DFT results

Compound; Case; Functional; Remark; Result
HF(ads) → F(ads) + H(ads) over Ru(0001) at 3.9 nm⁻² CO precoverage; 1.02 nm² cell; rev-vdW-DF2; this method missed its lab check on clean surfaces' barriers; "activation energy from the adsorbed reactant 0.56 eV; reverse activation energy relative to the separately adsorbed products 1.12 eV"
reaction MoCp2* → Mo(cyclo[CCHCHCHCH])(Cp)* + H* on Mo(321); -; rev-vdW-DF2; this method missed its lab check; activation energy from the adsorbed reactant 0.50 eV
HCl(ads) → Cl(ads) + H(ads) on Ir(111) at 5.8 nm⁻² O precoverage; 1.03 nm² cell; RPBE//rev-vdW-DF2; an adsorbed state may be short-lived; activation energy from the adsorbed reactant 0.20 eV
formation of cyclo[CCHCHCHCH]* and H* from a chemisorbed Cp ligand on Rh(111); -; optB88-vdW//rev-vdW-DF2; the same calculation in rev-vdW-DF2 missed its lab check; activation energy from the adsorbed reactant 1.19 eV
surface reaction Si₃H₈_ad → SiH₃SiH₂SiH₂_ad + H_ad on Si-precovered, Si-terminated C54-TiSi₂(111) (8.8 Si_ad nm⁻²); 1.36 nm² cell; r2SCAN+rVV10//rev-vdW-DF2; the same calculation in rev-vdW-DF2 missed its lab check on clean surfaces' barriers; "activation energy from the adsorbed reactant 0.83 eV; reverse activation energy relative to the separately adsorbed products 1.62 eV; apparent activation barrier, referenced to the gas-phase reactant 0.35 eV"
surface reaction CH₃C(N)NH_ads → CH₃C(N)N_ads + H_ads on single-crystal Co(0001); -; rev-vdW-DF2; this method missed its lab check; activation energy from the adsorbed reactant 1.14 eV
cleavage of oxygen from surface-bound MoOI₃, with MoI₃ and O both staying adsorbed, on Mo₃Si(110) terminated by silicon; -; r2SCAN+rVV10//rev-vdW-DF2; the same calculation in rev-vdW-DF2 missed its lab check; activation energy from the adsorbed reactant 0.82 eV
bond scission in CH₃C* yielding CH₂C* + H* on Si-terminated HfSi(210) (axes chosen so that b < c < a); -; optB88-vdW//rev-vdW-DF2; the same calculation in rev-vdW-DF2 missed its lab check; activation energy from the adsorbed reactant 0.61 eV
surface reaction CHCHCHCHCHO_ads → CHCHCCHCHO_ads + H_ads on single-crystal Cu(111); -; optB88-vdW//rev-vdW-DF2; the same calculation in rev-vdW-DF2 missed its lab check; activation energy from the adsorbed reactant 1.15 eV
cleavage of hydrogen from surface-bound CH₃C(CH₂)NH, with CH₃C(CH₂)N and H both staying adsorbed, on NiSi₂(111) terminated by silicon; -; rev-vdW-DF2; this method missed its lab check; activation energy from the adsorbed reactant 1.26 eV
Al(N(CH₃)₂)F₂* → AlF₂* + N(CH₃)₂* on the Al-terminated RuAl(100) surface; -; RPBE//rev-vdW-DF2; -; "activation energy from the adsorbed reactant 1.23 eV; apparent activation barrier, referenced to the gas-phase reactant -0.71 eV"
the reaction Al(CH2CHCH2)(CH3)2* → Al(CH3)2* + CH2CHCH2* on Al/Ni-terminated NiAl(110); -; rev-vdW-DF2; "this method missed its lab check; the saddle has no imaginary mode on a rigid slab"; "activation energy from the adsorbed reactant 0.32 eV; apparent activation barrier, referenced to the gas-phase reactant -1.03 eV"
reaction SiH2I2* → SiH2I* + I* on Si-terminated PtSi(011) (axes b < a < c) precovered with 3.8 CH2CHCH2 per nm²; 1.58 nm² cell; RPBE//rev-vdW-DF2; "the barrier may be too high, as the path starts above the reactants' lowest state; the reactant is unbound in this method, so this means little"; activation energy from the adsorbed reactant 1.20 eV
HfHN(ads) → HfH(ads) + N(ads) on HfN(100) (Hf/N termination); -; RPBE//rev-vdW-DF2; "the program warned about an electronic state; the saddle has no imaginary mode on a rigid slab"; activation energy from the adsorbed reactant 2.86 eV
cleavage of hydrogen from surface-bound CH₃NH₂, with CH₃NH and H both staying adsorbed, on Al₃Ti(110) terminated by aluminum; -; r2SCAN+rVV10//rev-vdW-DF2; the same calculation in rev-vdW-DF2 missed its lab check; "activation energy from the adsorbed reactant 1.31 eV; apparent activation barrier, referenced to the gas-phase reactant 0.17 eV"
the reaction W((CH3)3CN)* → W(CH3C(CH2)(CH3)N)* + H* on Si-terminated tetragonal WSi2(112); -; optB88-vdW//rev-vdW-DF2; the same calculation in rev-vdW-DF2 missed its lab check; activation energy from the adsorbed reactant 1.97 eV
Ta(NH)Cl₂(ads) → TaCl₂(ads) + NH(ads) on ε-TaN(101̄1) (N termination); -; r2SCAN+rVV10//rev-vdW-DF2; "the same calculation in rev-vdW-DF2 missed its lab check; the saddle has no imaginary mode on a rigid slab; the barrier may be far too high, as the path may not begin at the reactant's lowest pose"; activation energy from the adsorbed reactant 1.03 eV
reaction Mo(N(CH3)2)3(NH)* → Mo(N(CH3)2)3N* + H* on Mo/N-terminated β-Mo2N(001); -; r2SCAN+rVV10//rev-vdW-DF2; the same calculation in rev-vdW-DF2 missed its lab check; activation energy from the adsorbed reactant 1.01 eV
elementary step CH₃C(CH)N* + * → CH₃CN* + CH* on W(110); -; r2SCAN+rVV10//rev-vdW-DF2; the same calculation in rev-vdW-DF2 missed its lab check; activation energy from the adsorbed reactant 0.55 eV
Cp–SiH₃ bond scission in adsorbed cyclo[CH(SiH₃)CHCHCHCH] on Ni-terminated δ-Ni₂Si(100) (both fragments adsorbed, axes b < a < c); -; r2SCAN+rVV10//rev-vdW-DF2; "the same calculation in rev-vdW-DF2 missed its lab check; it probably has a faster way to split"; "activation energy from the adsorbed reactant 1.30 eV; apparent activation barrier, referenced to the gas-phase reactant -2.19 eV"
surface reaction CH₂NCH₂_ads → CH₂NCH_ads + H_ads on tetragonal MoSi₂(110) terminated by both Mo and Si atoms; -; rev-vdW-DF2; this method missed its lab check; activation energy from the adsorbed reactant 0.56 eV
surface reaction COOH(a) → CO(a) + OH(a) on NiSi(010) terminated by both Ni and Si atoms (cell with b < a < c); -; rev-vdW-DF2; "this method missed its lab check; the saddle is mainly another motion than the bond's breaking"; activation energy from the adsorbed reactant 0.63 eV
reaction Ti(cyclo[CCHCHCHCH])* → Ti* + cyclo[CCHCHCHCH]* on Al-terminated γ-TiAl(110); -; rev-vdW-DF2; this method missed its lab check; activation energy from the adsorbed reactant 2.17 eV
elementary step CH₃NH* → CH₃N* + H* on the Si-terminated (011) surface of MnP-type RhSi (axes b < a < c); -; rev-vdW-DF2; this method missed its lab check; activation energy from the adsorbed reactant 1.65 eV